DFT results

| formula | case | theory | remark | infrared band strength per cell for out-of-plane polarisation [km/mol] |
|---|---|---|---|---|
| α-cristobalite SiO2(101) with 4.9 single silanols per nm² | band of the O-C stretch of CH3 bonded to O (the higher in wavenumber of 2 such; one mode per cell) at the reacting site after the step O-Hf(OMe)3* → O-HfH(OMe)2* + H2C=O (earlier: Hf(OMe)4 monomer binds at O-H and loses OMe as MeOH), 1.6 nm² cell | PBEsol | not checked against measurements; another conformer than in r2SCAN+rVV10; the product may have lower forms | 9.0 |